First-principles data

Task: estimate the SCAN+rVV10 result for a monoclinic SrSbO$_2$Cl(010) slab (P2$_1$/m) (slab thickness = 6.2 Å).
Answer: electron affinity 1.80 eV